Computed values

| crystal | system | method | remark | defect level above the Si₀.₅Ge₀.₅ VBM for a change of charge from +2 to +1 with atoms frozen in the initial-state geometry [eV] | Franck-Condon shift in the final state of the +2 → +1 charge transition [eV] | mass-weighted displacement ΔQ between charge states +2 and +1 [amu^½ Å] |
|---|---|---|---|---|---|---|
| near-interface Si vacancy in a pseudomorphic Si₀.₅Ge₀.₅/Si(001) heterostructure | 7.5 Å into the Si from interface 1, at a site bonded to 4 Si | HSE06 | one site in one model; one charge is only metastable; this method missed its lab check | -0.30 | 0.11 | 4.0 |